r²SCAN+U predicts that Mn5Ti3Ge2O20 (space group P2/m) has an E_f of -2.29 eV atom⁻¹. r²SCAN+rVV10 predicts that Ga4 Sb2 Se1 Sn1 (space group I-42m) has a shear modulus of 31 GPa and an elastic modulus (E) of 79 GPa. r²SCAN+rVV10 predicts that delafossite PrCuO2 has a shear modulus of 26 GPa and an elastic modulus (E) of 73 GPa. r²SCAN+rVV10 predicts that S1 Te1 Ti1 (space group P3m1) has a calculated bandgap of 0.00 eV.